compound & space group & case & theory & calculated smallest direct gap [eV] \\
\hline
Ca₂CdSb₂ & Pnma, orthorhombic & (010) slab, 9.2 Å film & HSE & 1.114 \\